Computed values

- a-InGaZnO$_{4}$ (cooling rate 3 K/ps), O atom (bonded to 1 In, 1 Ga and 2 Zn at 1.88 to 2.23 Å), defect-free, quenched sample 1: r²SCAN with semicore states (remark: such values missed their lab check; a learned potential made the glass) C_Q (e²qQ/h) of ¹⁷O -2.30 MHz